Calculations on a Cl atom (bonded to Sn) of intact adsorbed SnCl4 on bare, unpassivated NiSi(010) (space group No. 62, Pnma setting, b shortest) (adsorbate coverage of 0.89 per nm²) with r²SCAN+rVV10 (remark: the thin slab distorts; the surface is metastable, as it has a lower form; partly dissociated, with a bond stretched by over 18%; at best metastable, as a reacted form is lower) yield a bond length Cl-Sn of 2.35 Å and a height above the adsorbate-free surface's top heavy atom of 4.6 Å.

With r²SCAN+rVV10, we obtain for a Cl atom (in ClSn; bonded to Sn, and to 2 Cu of the surface) of reacted SnCl4 (split into Cl2Sn (on Cu) and 2 × Cl (on Cu)) on adsorbate-free Cu(111) (adsorbate coverage of 1.14 per nm²) (remark: other products may be lower) a bond length Cl-Sn of 2.70 Å, a shortest bond length Cl-Cu (to the surface) of 2.41 Å, a longest bond length Cl-Cu (to the surface) of 2.64 Å and a height above the adsorbate-free surface's top heavy atom of 2.2 Å.

With r²SCAN+rVV10, we obtain for a Cl atom (bonded to Sn; accepting an H bond from O; one of 4 alike) of intact adsorbed SnCl4 on hydroxylated α-Al2O3(0001) (15.3 bridging OH/nm²) (adsorbate coverage of 0.73 per nm²) (remark: a bond of the surface opens) a bond length Cl-Sn of 2.38 Å, a hydrogen-bond length from H to its acceptor (accepted from O) of 2.34 Å and a height above the adsorbate-free surface's top heavy atom of 3.1 Å.